Compound; Symmetry; Method; Average volume per atom [Å³ per atom]
Hf₂SSe₃; P3m1, trigonal; r2SCAN+D3(BJ); 24.3
IrRh2Fe3Cu2; Fmmm; MACE-MPA-0 (machine-learned potential); 13.2
Co₂WAl₃; P-4m2, tetragonal; MACE-MPA-0 (machine-learned potential); 15.2
Zr4NbC3N2; R-3m; r2SCAN; 12.3
C₁₆H₁₂N₈Se₂; P-1, triclinic; r2SCAN+D3(BJ); 10.5
ScAgZn₄; P6₃mc, hexagonal; r2SCAN; 15.8
cobalt diboride; Pmmn, orthorhombic; PBEsol; 7.7
Mo₂Co; I4/mcm, tetragonal; SevenNet-0 (machine-learned potential); 14.2